crystal  space group  theory  result
HfTa5Mo6  Immm  r2SCAN  position of the reflectivity dip 460 nm; R at the reflectance dip 47 %
La4GaSbO  Cmcm  r2SCAN+rVV10  atomic volume 28.3 Å³/atom
CeRu2P2  I4/mmm  r2SCAN  5d-projected local density of states at the Fermi level per eV per cerium atom 0.40; 4f-projected local density of states at the Fermi level per eV per cerium atom 1.56; 4d-projected local density of states at the Fermi level per eV per ruthenium atom 0.35; 3p-projected local density of states at the Fermi level per eV per phosphorus atom 0.12
Sc6RhBi2  P-62m  r2SCAN  CIELAB lightness 68; a* (CIELAB colour) 5; b* value -4; colour coordinate C* (CIELAB) 6
MgSe2O6F2  P-3  r2SCAN+rVV10 shifted to the HSE06 gap  n(0) 1.61; electronic contribution to the dielectric constant 2.60; n at 589 nm 1.63; static electronic birefringence 0.110; birefringence Δn at 589 nm 0.116; Abbe value 53
Zr2TiNi3PdAs4  Pm  r2SCAN  E_form -0.82 eV atom⁻¹
C10H11ClO4S  P21  r2SCAN+rVV10  hole eff. mass (b direction) 1.9 m0; hole effective mass at 3° from the c* axis 27 m0
Li2UNbO6  P21/c  r2SCAN+U  modulus of the U atomic spin moment with SO coupling 0.84 μB